Calculated properties

dehydrated amorphous SiO2 with strained, exposed Si sites and 1.4 free OH/nm², C atom (bonded to 3 H and C) of intact adsorbed butanal, surface coverage 0.69 nm⁻² by r²SCAN+rVV10 (remark: one small patch, and a learned potential made the glass; the surface is metastable, as it has a lower form; at best metastable, as a reacted form is lower) => bond length C-H 1.09 Å, bond length C-C 1.52 Å, height above the adsorbate-free surface's top heavy atom 1.6 Å